DFT results

Compound & Symmetry & Case & Theory & Remark & Ionisation energy [eV] & experiment \\
\hline
3R-MoTe₂ & R3m & 2D sheet, N = 2 layers & HSE06@PBE & doubtful & 4.88 & MoTe2 (P63/mmc): ionisation energy = 4.9 eV ((0001) face, photoemission) \\
monoclinic NbLaBa₂O₆ & C2/m & (010) slab, 6.1 Å thin film & PBEsol & - & 4.33 & - \\
ZrPtSe4 & - & sheet & PBE & - & 4.97 & - \\
orthorhombic ordered Ga₀.₅Al₀.₅P & Pmc2₁ & (010) slab, 13.4 Å thin film & r2SCAN & - & 5.76 & - \\
t-HfO₂ & - & (100) slab, 14.1 Å thin film & LDA & - & 5.96 & - \\
trigonal SnPb₂SeTe₂ & P3̄m1 & (101̄0) slab, 11.8 Å thin film & LDA & - & 4.59 & - \\
Hg2SeTe & P3m1 & (11-20) surface, 8.8 Å film & PBEsol & - & 5.15 & - \\
orthorhombic TiO₂ & Pnma & (010) slab, 3.8 Å thin film & PBE & - & 7.81 & TiO2 (phase not stated): ionisation energy = 7.3 eV \\
BCT-ZnO & - & (100) slab, 8.3 Å thin film & LDA & - & 5.89 & ZnO (P63mc): ionisation energy = 7.82 eV (photoemission threshold) \\
GaP & R-3m & (0001) surface, 6.4 Å film & PBE & - & 4.86 & GaP (F-43m): ionisation energy = 5.86 eV \\
WS₂ & - & 2D sheet & PBE & - & 5.72 & - \\
sellaite (MgF₂) & - & (110) slab, 9.8 Å thin film & PBEsol & - & 8.78 & - \\